Computed values

When Y<sub>2</sub>MgAl (Fm-3m) is calculated with DFT-r2SCAN, the position of the reflectivity dip is 390 nm and the reflectance at the dip minimum is 49 %.
When BaYZn2Ge2 (P-3m1) is calculated with DFT-r2SCAN, the position of the reflectivity dip is 420 nm and the reflectance at the dip minimum is 36 %.